Calculated properties

1. tetragonal NbAuAl (100) (I4mm, tetragonal), 8.9 Å film: DFT-PBEsol vacuum work function 3.99 eV